Compound  Case  Method  Remark  Result
clean Si(001)-(2×1) with its surface layer replaced by As  neutral Sn atom on Si's site, 2.36 nm² cell  r2SCAN+rVV10  includes a rearrangement of the surface  average length of the Sn–host bonds in the third atomic layer, directly beneath a dimer row 2.50 Å
clean (110) surface of GaSb  neutral Sn atom on Ga's site, 1.58 nm² cell  r2SCAN+rVV10  -  average length of the bonds to the host lattice formed by tin in the topmost atomic plane 2.83 Å; mean distance from Sn in the second atomic layer to its bonded host neighbours 2.83 Å; mean distance from Sn in the third atomic layer to its bonded host neighbours 2.82 Å; average tin–host bond distance in the fourth atomic layer 2.81 Å; mean distance from tin in the sixth atomic layer to its bonded host neighbours 2.83 Å